First-principles data

crystal & space group & case & functional & remark & result \\
\hline
clean NiSi(010) with adsorbed HBr, face indexed in Pnma with b the shortest axis & - & molecular adsorption, coverage 0.89 nm⁻² & r2SCAN+rVV10 & the thin slab distorts; the surface is metastable, as it has a lower form; at best metastable, as a reacted form is lower in r2SCAN+rVV10 & slab deformation energy 0.06 eV; adsorbate strain energy (distortion/interaction analysis) 0.00 eV; interaction energy of adsorbate and substrate frozen in their adsorbed geometries -0.49 eV; nonlocal correlation contribution to the adsorption energy (dispersion) -0.18 eV; zero-point vibrational energy difference upon adsorption 0.03 eV; highest harmonic ν̃ of the adsorbate 2484 1/cm \\
amorphous indium zinc oxide with an atomic In:Zn ratio of 1:5 & - & Zn atom (bonded to 4 O; 3.99 Å from the defect) at an O vacancy holding one H (charge +1; as H on metal; the missing O was bonded to 4 Zn; nearest metals Zn at 1.9 Å, Zn at 2.0 Å, Zn at 2.0 Å, Zn at 2.8 Å and Zn at 3.1 Å) & LAK on r2SCAN geometries & such values missed their lab check; a learned potential made the glass & zinc-67 quadrupolar coupling C_Q 24.9 MHz \\
clean Mo(110) & - & ordered monolayer of the alkyne C12H5F17 (R-C≡CH → RCC* + ½ H2, R = 1H,1H,2H,2H-perfluorodecyl), surface density 2.86 molecules per nm², 1 in each cell & BEEF-vdW on rev-vdW-DF2 geometries & this kind of calculation missed its lab check; such changes were mostly too negative & ΔΦ 0.58 eV \\
(2×1) Si(100) with Cl on every dimer atom, one each & - & etch step Cl2(g) → Cl (held as an anion, near the surface but with no covalent bond to it) + Cl (on the site's own Si and its neighbour Ge), with the surface's Si-Ge (the named bond) parted (the first reaction of Cl2 near the Si-Ge dimer bond of (*Ge)2(*GeCl)SiCl; Ge in place of three of the site's Si neighbours), cell area 1.18 nm² & HSE06-D3(BJ)//r2SCAN+rVV10 with a ωB97M-V cluster correction & r2SCAN+rVV10 missed its lab check on barriers; another bond may react more easily & activation energy from the adsorbed state 0.96 eV; energy of the TS referenced to the separated reactants 0.79 eV; reverse activation barrier, E_a,rev 0.47 eV; overall barrier (largest rise from any state to a later one) 0.96 eV \\
the reaction CoCp(CO)2* → CoCp(CO)* + CO* on Co(0001) & - & - & optB88-vdW//rev-vdW-DF2 & this method puts whole depositions too far uphill & ΔE_rxn (species adsorbed separately) -0.33 eV \\
Hf0.5Zr0.5O2:Si (Pca2₁, Si on 9.38% of cation sites) & - & zero external stress, random alloy modelled by one Zr15Hf14Si3O64 SQS & r2SCAN+rVV10 & not checked against measurements & a lattice parameter 5.276 Å; lattice constant b 4.985 Å; c-axis length 5.054 Å \\
alpha-cristobalite SiO2(101) with 4.9 surface OCH3 sites/nm² & - & reaction aniline → NHPh* + H* (by N-H scission, opening one of the surface's Si-O bonds), supercell area of 1.63 nm² & r2SCAN+rVV10 & this method missed its lab check on barriers & activation barrier from the adsorbed state 2.17 eV; transition-state energy referenced to the reactants at infinite separation 1.54 eV \\
the reaction 2 Ni(dmap)2(g) + SiH3CH3(g) → Ni2Si(s) + 4 CH3N(CH3)CH2C(CH3)O(g) + 3 H2(g) + CH4(g) & - & dmap: 1-dimethylamino-2-propoxide & RPBE//rev-vdW-DF2 & this method missed its lab check, putting depositions too far uphill & electronic energy of reaction -1.54 eV; reaction free energy at 200 °C with each gas at 1 bar -6.46 eV; reaction free energy at 300 °C with each gas at 1 bar -7.35 eV; reaction free energy at 400 °C with each gas at 1 bar -8.24 eV \\
germanium (Ge) & - & germanium vacancy adjacent to an interstitial fluorine atom, spin magnetic moments of 0 and 1 μB in charge states +1 and 0, respectively & DD-r2SCAN & such values missed their lab check & reorganization energy in charge state +1, from the optimized geometry of charge state 0 0.11 eV; Huang–Rhys factor S for relaxation in charge state +1 from the geometry of charge state 0 11; 1D effective phonon energy ħΩ, charge +1, +1/0 CCD 10 meV; reorganization energy in charge state 0, from the optimized geometry of charge state +1 0.13 eV; Huang–Rhys factor S for relaxation in charge state 0 from the geometry of charge state +1 13; 1D effective phonon energy ħΩ, charge 0, +1/0 CCD 10 meV \\
monoclinic HfO2(-111) hydroxylated to 2.3 bridged and 2.3 terminal OH groups/nm² & - & surface O atom (bonded to H and Hf, and to Hf of the adsorbate; 0.1 Å above the adsorbate-free surface's top heavy atom) beside the adsorbed product of the step O-H* + HfBr4 → O-HfBr3* + HBr, areal coverage of 0.76 per square nanometer & HSE06 ΔSCF on r2SCAN+rVV10 geometries & its lab check passed, but had no case like this; the product may have lower forms & O 1s core ionization energy (relative to the vacuum level of the surface with no adsorbate, calibrated using one experimental peak) 537.16 eV; O 1s binding energy shift relative to the substrate peak 1.97 eV \\
dangling bond on a germanium atom with two Ge and one O nearest neighbors, in the vicinity of the Al2O3/Ge(001) interface & - & 0.3 Å into the Ge from interface 2, the lower (001) face of Ge against Al2O3, total charge 0, reaction: Ge-H → bare Ge + H in a nearby bond & RPBE & one path at one site in one model; not checked against measurements & E_a,fwd 1.45 eV; reverse energy barrier 0.36 eV; reaction energy 1.09 eV \\
SiH4 adsorbed on hydroxylated α-Al2O3(1-102), with 4.1 terminal OH and 4.1 bridging OH per nm² & - & coverage 0.82 per nm², intact & r2SCAN+rVV10 & not checked against measurements & adsorption energy, defined as E(adsorbate/surface) − E(surface) − E(free adsorbate) -0.54 eV \\
W native oxide, modeled as a-WO3 with 4.1 OH/nm² & - & reaction [C2H3O2]* + MoO2Cl2 → Cl* + [C2H3O2]MoO2Cl at a full inhibitor layer of acetic acid (bound by AcOH + OH* → C2H3O2* + H2O; 3.4 per nm²), 1.46 nm² surface unit cell, gas-phase pressure of 10 Pa & transition-state theory on HSE06-D3(BJ)//r2SCAN+rVV10 & not checked against measurements; one patch of a glass that a learned potential made; with estimated vibrations & base-10 logarithm of the unimolecular rate constant from the adsorbed state in s⁻¹ at 400 °C -4.1 \\
H⁻ + CHFCHCH2⁺ ion-pair channel of gas-phase CH2FCH=CH2 under electron impact & - & parent molecule: 3-fluoropropene & CCSD(T)//ωB97X-D3(BJ) & not checked against measurements & minimum energy thermochemically required for the reaction at 0 K 10.75 eV \\
amorphous In-Ga-Zn oxide (In:Ga:Zn = 1:1:2) & - & O atom (neighbours Ga at 1.88 Å (which has 4 O), In at 2.09 Å (6 O), In at 2.16 Å (5 O); 2.43 Å from the defect) at interstitial H (charge -1; as H on metal; nearest metals Ga at 1.6 Å, Ga at 2.4 Å, In at 2.4 Å, Zn at 2.5 Å and Zn at 3.2 Å) & HSE06 ΔSCF on r2SCAN geometries & not checked against measurements; a learned potential made the glass; usually not the lowest form at this charge; without the cell's charged background, about 0.2 eV higher per unit of positive charge & core-electron binding energy shift ΔCEBE of O 1s from the O mean in the defect-free film -0.63 eV \\
InGaZnO4 & P2/m & Os on Ga's site, with its cations ordered, in its lowest form at each charge & DFT-r2SCAN & the spin is unsure; not checked against measurements & double donor level (2+/+) above E_v 1.22 eV; ∂(ε(+2/+1) − E_VBM)/∂P -22 meV/GPa; rate of change with pressure of E_C − E_T for the (+2/+1) level 41 meV/GPa \\
Ge substituting for Ga in free-standing monolayer GaTe & - & - & r2SCAN+rVV10 + spin-orbit coupling & such values missed their lab check & donor level (+/0) above E_v 0.97 eV; donor level (+/0) below E_c 0.74 eV; (+1/0) charge transition level relative to the vacuum level -4.44 eV; acceptor level (0/−) above E_v 1.49 eV; acceptor level (0/−) below E_c 0.22 eV; (0/-1) charge transition level relative to the vacuum level -3.91 eV \\
Al4Ca & I4/mmm & randomly placed Ca atoms on Al sites, 6.0 per 100 lattice sites, or 8% of the Al sites & r2SCAN on PBEsol geometries & the lattice partly rebuilt itself on relaxing & density of states at the Fermi level 0.32 states/(eV atom) \\
Y2Rh3Ge & R-3m & Fuchs–Sondheimer p = 0, no grain-boundary scattering, averaged over orientations & r2SCAN + spin-orbit coupling + a Boltzmann size-effect model & not checked against measurements; its bulk resistivity comes from a calculation that missed its lab check & thin-film resistivity at 295 K and 5 nm thickness 50.4 uOhm cm; thin-film resistivity at 295 K and 10 nm thickness 41.4 uOhm cm; thin-film resistivity at 295 K and 20 nm thickness 36.9 uOhm cm; thin-film resistivity at 295 K and 50 nm thickness 34.3 uOhm cm \\
β-trisilicon tetranitride & - & titanium at the silicon position adjacent to a nitrogen vacancy, charge -2, spin 1/2, on the N site with 3 Si at a mean 1.74 Å, about Cs symmetry, nucleus: Si with 4 N at 1.67 to 1.76 Å, 3.2 Å from the atom with the most spin, mean of 2 alike & DD-PBE0 on HSE06 geometries & the isotropic part lacks core polarization & isotropic hyperfine constant a(²⁹Si) -7.35 MHz; anisotropic ²⁹Si hyperfine constant b (A∥ = a + 2b) -0.55 MHz \\
an extra Ru atom in organosilicate glass (SiCOH) with one methyl group to three Si & - & Fermi level at mid-gap & DD-PBE0 on r2SCAN geometries & not checked against measurements; the glass is a bond-switching model & minimum-energy charge state q 1 e \\
wurtzite GaN & P63mc & Sb on Ga's site, charge +1, spin 1/2, about C3v symmetry, nucleus: Ga with 4 N at 1.94 to 1.98 Å, 7.34 Å from the atom with the most spin & r2SCAN on HSE06 geometries & - & e²qQ/h for ⁶⁹Ga 8.71 MHz; Voronoi spin population of the atom 0.001 electrons \\
unpassivated, adsorbate-free Si(001) surface, 2×1 & - & reaction SiH4(g) → SiH3* + H* (dissociative adsorption) at neighbouring atoms of two dimers in one row (bare Ge and bare Ge), surface supercell of 2.36 nm² & rev-vdW-DF2//r2SCAN+rVV10 & not checked against measurements & pre-reaction adsorption energy, negative when bound -0.32 eV \\
3C-carborundum & - & lead at the carbon position, zero net charge & DFT-HSE06 & - & direction-independent on-site spring constant k of lead 26.1 eV/Å² \\
in-layer sulfur interstitial in freestanding single-layer 2H-MoS2 biaxially compressed by 2% & - & - & DFT-HSE06 & the same atoms are lower as another defect; such values missed their lab check & acceptor level (0/−) above E_v 2.09 eV; acceptor level (0/−) below E_c 0.41 eV; (0/-1) charge transition level relative to the vacuum level -4.19 eV \\
an isolated pair of neutral C and Ga atoms & - & lowest electronic state found, head-on collision, by centre-of-mass energy & scalar-relativistic CCSD(T) & not checked against measurements & turning-point distance for a collision energy of 1000 eV 0.3598 Å; turning-point distance for a collision energy of 3000 eV 0.2198 Å \\
Al0.75Sc0.25N in the flat-layer P6_3/mmc-type hexagonal structure (planarity imposed), 4.17% of cation sites occupied by In & - & zero external stress, random alloy modelled by one Al34Sc12In2N48 SQS & HSE06 on r2SCAN+rVV10 geometries & not checked against measurements & valence band offset relative to the wurtzite phase (anion-aligned) 1.25 eV; LUMO level relative to the wurtzite phase's LUMO, aligned at the anions -0.36 eV \\
Cl_i in a-In-Ga-Zn-O (In:Ga:Zn = 4:2:3) & - & at a site where it rests at charge -1 as a chloride ion, with Cl bonded to Zn at 2.25 Å, In at 2.73 Å, Zn at 2.74 Å, Fermi level at the conduction band minimum, against ½Cl2 & DFT-HSE06 & a learned potential made the glass; not checked against measurements; one site in one model & defect formation energy E^f[X^q] for q = -1 -0.26 eV \\
gas-phase reaction Nb(NtBu)(NH2)3 → Nb(NtBu)(NH2)2 + NH2 & - & - & r2SCAN-D4//PBE0-D3(BJ) & not checked against measurements & bond dissociation enthalpy at 298 K 380.2 kJ/mol \\
nickel(III) fluoride (NiF3) & R-3 & - & rev-vdW-DF2 & not checked against measurements; open d shells are described poorly without a U & harmonic ΔG of formation from Ni(s) + F2(g) at 200 °C and 1 bar F2 -1.348 eV/atom; harmonic ΔG of formation from Ni(s) + F2(g) at 300 °C and 1 bar F2 -1.285 eV/atom; harmonic ΔG of formation from Ni(s) + F2(g) at 400 °C and 1 bar F2 -1.224 eV/atom \\
amorphous In-Ga-Zn oxide (In:Ga:Zn = 1:4:1) & - & O atom (bonded to 3 Ga; 3.79 Å from the defect) (the 2nd highest in coupling of 3 such) at interstitial H (charge -1; as a hydroxyl; nearest metals Ga at 2.4 Å, In at 2.4 Å, Ga at 2.6 Å, Ga at 2.7 Å and Ga at 3.3 Å) & DFT-r2SCAN & such values missed their lab check; a learned potential made the glass; metals trap two of the electrons, and in HSE06 such forms are almost never as stable as charge +1; includes a lasting rearrangement of the glass & nuclear quadrupole coupling constant C_Q of ¹⁷O 5.12 MHz; asymmetry parameter of the nuclear quadrupole interaction 0.28 \\
Si(CH3)2(OC(CH3)(CHC(CH3)(O)))* on Ru(0001) & - & - & rev-vdW-DF2 & - & minimum bond length from adsorbed-species oxygen to surface ruthenium 2.04 Å; minimum bond length from adsorbed-species carbon to surface ruthenium 2.20 Å; minimum bond length from adsorbed-species silicon to surface ruthenium 2.38 Å; longest C–C bond in the adsorbed species 1.52 Å; longest C-O bond length in the adsorbate 1.46 Å; length of the O–Si bond in the adsorbed state 1.76 Å \\